Computed values

Crystal  Case  Functional  Remark  Result
RP-phase Sr4Ti3O10 with 2 Ca_Sr per 2 f.u.  lowest arrangement found, stress-free, space group Pc, the ideal Ruddlesden-Popper cell's axes a ≤ b  PBEsol on r2SCAN+rVV10 geometries  not checked against measurements; the Ruddlesden-Popper cell can't hold tilts that may lower it  avg. Ti Born effective charge (BEC, aa component) 6.95 e; mean Born effective charge Z*_bb of Ti 6.95 e; average Born effective charge of Ti along the c axis 6.16 e; avg. O Born effective charge (BEC, aa component) -3.06 e; mean Born effective charge Z*_bb of O -3.06 e; average Born effective charge of O along the c axis -2.91 e
(111)-oriented BaTiO3/CaTiO3 perovskite superlattice  3/1 cation-plane stacking, zero stress, P1 symmetry, pseudocubic a ≤ b ≤ c  PBEsol on r2SCAN+rVV10 geometries  not checked against measurements  avg. Ti Born effective charge (BEC, aa component) 6.83 e; mean Born effective charge Z*_bb of Ti 6.77 e; average Born effective charge of Ti along the c axis 5.50 e; avg. O Born effective charge (BEC, aa component) -3.17 e; mean Born effective charge Z*_bb of O -3.15 e; average Born effective charge of O along the c axis -2.76 e
perovskite BaTiO3 with 4 La for Ba and 4 Sc for Ti in 8 formula units  one quasi-random cell, stress-free, space group Cc, pseudocubic axes a ≤ b ≤ c  PBEsol on r2SCAN+rVV10 geometries  not checked against measurements  avg. Ti Born effective charge (BEC, aa component) 5.83 e; mean Born effective charge Z*_bb of Ti 5.83 e; average Born effective charge of Ti along the c axis 5.82 e; avg. Sc Born effective charge (BEC, aa component) 4.41 e; mean Born effective charge Z*_bb of Sc 4.41 e; average Born effective charge of Sc along the c axis 4.63 e